Calculated properties

CaGe2 [I4/mmm] by PBEsol -> heat of formation -0.35 eV per atom